First-principles data

splitting of a free GaFI molecule into neutral GaI and F fragments / CCSD(T)//ωB97X-D3(BJ) (remark: not checked against measurements) / bond dissociation energy at 0 K 3.27 eV
clean (110) facet of Mo, reaction Hf(NMe2)4 → Hf(NMe2)3* + NMe2* (Hf(NMe2)4 = tetrakis(dimethylamido)hafnium) at a full inhibitor layer of acetic acid (bound by AcOH → C2H3O* + O* + ½ H2; 3.9 per nm²), surface cell area 1.54 nm² / r2SCAN+rVV10 (remark: an unconfirmed saddle) / Bader charge of the reacting Mo atom at the transition state 0.74 e / Bader charge of the reacting Hf atom at the transition state 2.49 e / Bader charge of the reacting N atom at the transition state -1.20 e
N(CH3)2-covered Si-terminated HfSi(210) surface (cell axes b < c < a), supercell area of 1.07 nm² / rev-vdW-DF2 (remark: the surface itself rearranges) / work function (6.5 per nm²) 3.17 eV / mean Bader charge per adsorbate (6.5 per nm²) -0.65 e
gaseous BMe2(NHtBu), name: (tert-butylamino)dimethylborane / PBE0-D3(BJ)//ωB97X-D3(BJ) (remark: not checked against measurements) / adiabatic ionization energy 8.39 eV
underdense amorphous InGaZnO4 of density 5.53 g/cm³, Zn atom (bonded to 4 O; 2.51 Å from the defect) at interstitial H (charge -1; as a hydroxyl; nearest metals Zn at 2.5 Å, Ga at 2.6 Å, In at 2.7 Å, Zn at 2.8 Å and Ga at 3.0 Å) / r2SCAN meta-GGA (remark: such values missed their lab check; a learned potential made the glass; the structure isn't a minimum in HSE06; metals trap two of the electrons, and in HSE06 such forms are almost never as stable as charge +1; includes a lasting rearrangement of the glass) / quadrupole coupling C_Q of ⁶⁷Zn -13.7 MHz / field-gradient asymmetry η 0.24
oxygen-deficient Pb-doped rutile TiO2 (2 Ti-site Pb and 2 O vacancies in 8 f.u.), most stable configuration found, cell and ions fully relaxed, Cm symmetry, ideal rutile axes (a ≤ b) / r2SCAN+rVV10 (remark: not checked against measurements; the rutile cell is probably only metastable; the rutile cell is partly reconstructed) / lattice constant a 4.634 Å / lattice constant b 4.634 Å / lattice constant c 3.040 Å / volume per formula unit 32.59 Å³ / largest deviation of a cell angle from 90° 3.0 degrees
gaseous dimethyl ether (Me2O), O atom (bonded to 2 C), isolated molecule / HSE06 ΔSCF on r2SCAN+rVV10 geometries / core-level O 1s binding energy (from the vacuum level, calibrated to one measured line) 538.62 eV / core-level O 1s binding-energy shift (relative to O bonded to 2 H in gaseous H2O) -1.28 eV
hydroxylated monoclinic ZrO2(-111), with 4.5 bridging OH per nm², surface O atom (bonded to Zr, and to Zr of the adsorbate; accepting an H bond from O; 0.4 Å above the adsorbate-free surface's top heavy atom) beside the adsorbed product of the step O-H* + Zr(NMe2)4 → O-Zr(NMe2)3* + HNMe2, coverage 0.75 per nm² / r2SCAN on r2SCAN+rVV10 geometries (remark: the product may have lower forms) / Bader charge of O (ground state) -1.24 e / Bader charge of O (with the core hole, counting its charge) -0.77 e
amorphous Si2N2O functionalized with NH2 at 1.7/nm², OH at 3.4/nm² and NH at 3.4/nm², reaction N-H* + SiH3Me → N-SiH2Me* + H2 (SiH3Me = methylsilane), surface cell area 1.18 nm² / optB88-vdW//r2SCAN+rVV10 (remark: not checked against measurements; its edge-sharing tetrahedra may be unusually reactive; one patch of a glass that a learned potential made; the slab has a lower form) / reaction energy (from the separated reactants to the adsorbed products) -0.65 eV / reaction energy (from the separated reactants to the separated products) -0.62 eV / desorption energy of the gaseous product 0.04 eV
Na2Au (space group I4/mcm), r2SCAN structure / LAK + Boltzmann transport with a constant relaxation time (remark: the same calculation in r2SCAN missed its lab check on Hall coefficients for a constant mean free path; a component's sign depends on the scattering that is assumed; so anisotropic that a polycrystal's value can lie far from the mean) / ordinary weak-field Hall coefficient at 295 K (negative if electron-like) (field along a) -1.33 ×10⁻¹⁰ m³/C / ordinary weak-field Hall coefficient at 295 K (negative if electron-like) (field along c) 1.07 ×10⁻¹⁰ m³/C / ordinary weak-field Hall coefficient at 295 K (negative if electron-like) (averaged over directions) -0.528 ×10⁻¹⁰ m³/C
LaScO3 in the ilmenite (FeTiO3-type) structure, no external stress / DFT-LDA (remark: not checked against measurements; the ilmenite-type cell's phonons weren't tested) / energy relative to the perovskite phase 739.2 meV per formula unit
reactant complex of the gas-phase protolysis MoO2Br2 + HN(CH3)2 → MoO2(N(CH3)2)Br + HBr, spin singlet / ωB97X-D3(BJ) / H-Br distance (bond that the reaction forms) 2.68 Å / H-Br Mayer bond order (bond that the reaction forms) 0.00